an orthorhombic MoP2(010)/cubic BP(100) Schottky contact was studied in r²SCAN+rVV10 with HSE06 band edges (remark: this method failed a lab check: a barrier's change between two metals on one substrate), where its Schottky barrier to the conduction band equals 1.12 eV and its Schottky barrier to the valence band equals 0.829 eV. Within r²SCAN+rVV10 with HSE06 band edges, P4/mmm FePt(100) on Pnma YAlO3(001) (remark: this method failed a lab check: a barrier's change between two metals on one substrate) is found to have a Schottky barrier to the conduction band of 3.59 eV and a Schottky barrier to the valence band of 3.77 eV. a TaN(10-10) (P-62m)/palmierite-type Ba3P2O8(01-15) Schottky contact was studied in r²SCAN+rVV10 with HSE06 band edges (remark: this method failed a lab check: a barrier's change between two metals on one substrate), where its Schottky barrier to the conduction band equals 2.60 eV and its Schottky barrier to the valence band equals 4.45 eV. Within r²SCAN+rVV10 with HSE06 band edges, a cubic TiIr3(111)/rhombohedral MgPSe3(0001) Schottky contact (remark: this method failed a lab check: a barrier's change between two metals on one substrate) is found to have a Schottky barrier to the conduction band of 1.44 eV and a Schottky barrier to the valence band of 1.56 eV.